SrCaMn4P4 [Cmmm] by PBEsol => average bond length from Sr to its 16 closest atoms 3.196 Å